Calculated properties

B5 P1 S2 Se2 (No. 156)
functional: r2SCAN+rVV10
crystallographic density Dx: 3.57 g/cc
decomposition energy ΔEd (compound minus competing phases): 49 meV atom⁻¹

O6 Ra2 Tc1 Ti1 (No. 225)
functional: r2SCAN+U
largest atomic magnetic moment: 1.62 μB
μ0M: 0.00 T
energy by which FM order is favored over the best competing order: -83.1 meV per magnetic atom

hematophanite (Pb4Fe3O8Cl)
functional: r2SCAN+U
calculated Eg: 2.40 eV

Au4 Dy3 Si4 (No. 71)
functional: r²SCAN
O2 mass uptake (step 1): 4.8 %